First-principles data

C2H4 adsorbate on a hydroxylated monoclinic HfO2(-111) surface with terminal and bridging OH coverages of 2.3 and 2.3 per nm², respectively, coverage 0.76 per nm², intact / ωB97M-V//r2SCAN+rVV10 (remark: not checked against measurements) / adsorbate binding energy E_b (more negative = stronger binding): -0.61 eV
sphalerite-type AlN with Gd occupying 33.3% of the cation sublattice, stress-free, one quasi-random Al32Gd16N48 cell / r2SCAN+rVV10 / effective coordination number of aluminum: 3.9 / average bond distance of Al to its bonded neighbors: 1.922 Å / effective coordination number of gadolinium: 4.0 / average bond distance of Gd to its bonded neighbors: 2.258 Å / effective coordination number of nitrogen: 3.3 / average bond distance of N to its bonded neighbors: 1.965 Å
a free-standing (010) film of 6 cation layers cut from polar orthorhombic (Pca21) ZrO2, polar axis c, in-plane lattice relaxed, with areas as cut, bare / r2SCAN+rVV10 (remark: not checked against measurements) / surface energy σ (mean of both faces): 2.08 J m⁻² / relative energy with the bulk monoclinic (P21/c) phase set to zero: 613.8 meV per cation / E_rel of the parent crystal (reference: bulk monoclinic P21/c): 34.8 meV per cation / absolute electrostatic potential energy difference between the vacuum regions on either side of the slab: 0.00 eV
Ir(111)-(2×2) with 0.25 ML of O in fcc sites, Si atom (in SiH2; bonded to 2 H, and to O and Ir of the surface) of reacted SiH4 (split into SiH2 (on Ir and O) and 2 × H (on Ir)), coverage 0.98 per nm² / PBEsol ΔSCF on r2SCAN+rVV10 geometries (remark: its lab check passed, but had no case like this; other products may be lower) / Si 2p3/2 binding energy (referenced to the Fermi level, calibrated to one measured line): 100.04 eV
the reaction CH3O* → CH3* + O* on Ru(10-15) / rev-vdW-DF2 (remark: not checked against measurements) / reaction energy E_rxn, non-interacting separate adsorbates: -0.92 eV
the reaction Mo(PhEt)* → Mo* + PhEt* on Mo(110), PhEt: ethylbenzene / harmonic transition-state theory on r2SCAN+rVV10//rev-vdW-DF2 (remark: the same calculation in rev-vdW-DF2 missed its lab check on barriers) / lg(k_fwd/s⁻¹) at 200 °C: 7.4 / lg(k_fwd/s⁻¹) at 300 °C: 8.4 / lg(k_fwd/s⁻¹) at 400 °C: 9.1 / log10 of the reverse reaction rate per site in s⁻¹ at unit coverages and 300 °C: 8.1
amorphous SiO2 surface with 4.1 OH groups per nm², band of the Si-O stretch of OH bonded to Si (mixed with the motion of the slab's own bonds; the lower in wavenumber of 2 such; 2 modes per cell) at the reacting site before the step O-H* + O-HfCl3* → (O)2HfCl2* + HCl (earlier: HfCl4 binds at O-H and loses Cl as HCl), 1.5 nm² cell / r2SCAN+rVV10 (remark: such values missed their lab check in r2SCAN+rVV10; one small patch, and a learned potential made the glass) / harmonic frequency ω of the band's lowest-frequency mode: 972 1/cm / harmonic wave number of the uppermost mode in the band: 1001 1/cm / harmonic frequency ω seen with the IR field perpendicular to the surface plane: 986 1/cm / ν̃_harm for in-plane polarised light: 972 1/cm
MgO (Fm-3m, no. 225), Mg recoil, bonded to 6 O, 184-atom cell at 0 K, kicked along [-0.1 0.11 -1], 8° from pointing at a bonded neighbour, on a line that passes 0.3 Å from the O atom 2.1 Å ahead, one trajectory after a recoil of 97.2 eV / r2SCAN molecular dynamics / time of maximum potential energy: 62.5 fs / PKA displacement magnitude Δr at maximum E_pot: 3.63 Å / minimum Mg–Mg distance reached in the cell: 1.75 Å / minimum Mg–O distance reached in the cell: 0.99 Å / minimum O–O distance reached in the cell: 1.24 Å
clean NiAl(110) surface, Si atom (bonded to H and 3 N) of intact adsorbed SiH(NMe2)3, coverage 1.08 per nm² / PBEsol ΔSCF on r2SCAN+rVV10 geometries (remark: not checked against measurements; at best metastable, as a reacted form is lower; the hole is probably overscreened in this small cell) / core-level Si 2p3/2 binding-energy shift (relative to Si bonded to H and 3 N in gaseous SiH(NMe2)3, after adding the adsorbate-free surface's work function): 0.78 eV
amorphous oxide with a metal composition of In:Ga:Zn = 5:1:6, O atom (bonded to 2 In and 2 Zn; 2.78 Å from the defect) at interstitial H (charge +1; as a hydroxyl; nearest metals Zn at 2.4 Å, Zn at 2.5 Å, In at 2.5 Å, Zn at 2.5 Å and Ga at 2.6 Å) / HSE06 on r2SCAN geometries (remark: such values missed their lab check; a learned potential made the glass) / ¹⁷O quadrupolar coupling constant C_Q: -1.13 MHz
wurtzite GaN (P63mc, no. 186), defect pair of a N vacancy defect and a substitutional In impurity at the Ga site, net spin 1 μB at charge +2 and 0 μB at charge +1 / r2SCAN (remark: one charge would lose its carrier to a band) / generalized coordinate change ΔQ, charge states +2/+1: 3.04 amu^½ Å / largest shift in atomic position between the relaxed +2 and +1 charge states: 0.17 Å
rutile (TiO2), substitutional C impurity at the O site, with the pure elements as reservoirs / r2SCAN with HSE06 band edges (remark: an unsure finite-size correction; not checked against measurements) / defect formation enthalpy with the Fermi energy at midgap: 1.06 eV / q minimizing the formation energy E_f(q) at E_F = E_g/2 above the VBM: 6 e
HfO2 on SiO2 on Si(110), Si dangling bond (backed by three Si, a centre of the Pb family) near the interface, 0.8 Å into the Si from interface 1, the upper (110) face of Si against SiO2 / HSE06 (remark: one site in one model; this method missed its lab check) / isotropic Si-29 hyperfine coupling constant of the atom with the largest spin density, charge state 0: -252.7 MHz
surface reaction HI* + Cl* → HCl* + I* on the W(110) surface / harmonic transition-state theory on RPBE//rev-vdW-DF2 / log10 k_fwd (s⁻¹ per site, unit coverages) at 200 °C: 10.5 / log10 k_fwd (s⁻¹ per site, unit coverages) at 300 °C: 10.9 / log10 k_fwd (s⁻¹ per site, unit coverages) at 400 °C: 11.1 / log10 of the reverse reaction rate per site in s⁻¹ at unit coverages and 300 °C: 8.6
NbC (Fm-3m), (100) surface, 15.7 Å slab, relaxed in the 1×1 cell, cut between atomic planes 2.24 Å apart, with Nb and C outermost on both sides / r2SCAN / vacuum work function: 3.64 eV [observed: NbC (Fm-3m): work function 3.8 eV]
SiH3SiH2SiH2* → SiH3SiH2* + SiH2* on Si-terminated Mo5Si3(110) / r2SCAN+rVV10//rev-vdW-DF2 (remark: the same calculation in rev-vdW-DF2 missed its lab check; a bond is so stretched that an adsorbate may be little more than its pieces) / activation energy from the adsorbed reactant: 0.50 eV